Calculated properties

When PbSn5SiO8 in Imm2, orthorhombic is calculated with DFT (r2SCAN), the formation energy is -1.67 eV per atom.
We ran WC on ordered InAs0.6Sb0.4 in Imm2, orthorhombic and found that its formation energy is -0.14 eV per atom.
We ran DFT (LDA) on AuSeCl in P-1, triclinic and found that its formation energy is -0.14 eV per atom.
We ran DFT (r2SCAN) on Co3TaS4 in P-43m, cubic (remark: not the ground state) and found that its formation energy is -0.60 eV per atom.
When LaRu2Ga3 in P6/mmm is calculated with DFT (LDA), the formation energy is -0.43 eV per atom.
When Zn3Cd2Se4Te in R3m, rhombohedral is calculated with SevenNet-0 (machine-learned potential), the formation energy is -0.61 eV per atom.
When half-Heusler BiRhHf is calculated with RPA@r2SCAN, the formation energy is -0.71 eV per atom.
We ran DFT (LDA) on SnRbK3GeAs4 in P1, triclinic (remark: doubtful: it includes the strain energy of another functional's geometry) and found that its formation energy is -0.39 eV per atom.
When antiperovskite InLa3N in Pm-3m, cubic is calculated with PET-OMAD-S (machine-learned potential), the formation energy is -0.88 eV per atom.
When Zn3STe2 in Imm2, orthorhombic is calculated with BEEF-vdW, the formation energy is -0.57 eV per atom.
When BiSrBaSbO6 in R3, rhombohedral is calculated with DFT (r2SCAN), the formation energy is -2.22 eV per atom.
When Fe3Cd2Si in R-3m, rhombohedral is calculated with hybrid DFT (HSE06), the formation energy is 0.01 eV per atom.